Calculated properties

formula	symmetry	system	theory	result
LiLa2NbO6	P21/c	-	HSE06 hybrid DFT	ΔE_f -3.17 eV per atom
Sc6AlN7	Immm	-	PET-OMat-S+D3(BJ) (machine-learned potential)	ΔE_f -1.99 eV per atom
Sc4MgZnGa2	P4/mmm	-	r2SCAN meta-GGA	D(E) averaged from about 0.4 eV below to about 0.4 eV above E_F 0.617 states/eV per atom; Sc2ZnGa–Sc2MgGa mixing energy (Fm-3m endmembers as reference) -0.915 meV per atom
Ag5Cu6Al	Cm	neutral Cu vacancy (site 5 of 6), 36-atom supercell	r2SCAN+D3(BJ)-ATM	D(E) averaged from about 0.4 eV below to about 0.4 eV above E_F 0.279 states/eV per atom